We ran DFT-HSE06 on ZrSiTe4 (space group Cmc21) and found that its calculated least direct gap is 0.78 eV and its calculated band gap with spin-orbit coupling is 0.62 eV.